Q: What does PBEsol give for P replacing Si at the Σ3 (112)[1$\bar{1}$0] symmetrical tilt grain boundary in C1 CoSi$_2$ (areal solute density 1/1.04 nm⁻²) (remark: not checked against measurements)?
A: The lowest segregation energy, referenced to a substitutional site in bulk CoSi$_2$ (negative values favour segregation) is -0.05 eV.

Q: What does RPBE give for Cl incorporated on the Si sublattice where Si-terminated CoSi$_2$(111) meets N-terminated WC-type TaN(0001) in a coincidence lattice (one solute per 0.86 nm² of interface, lattice-matched at 7:12 surface cells with a 10.9° twist, mismatch strain of -2.2% and -2.2% taken up by TaN) (remark: not checked against measurements; an idealized interface, with no sites tried inside the TaN; a lower structure may exist; the clean interface may be only metastable)?
A: The lowest segregation energy, referenced to a substitutional site in bulk CoSi$_2$ (negative values favour segregation) is -1.14 eV.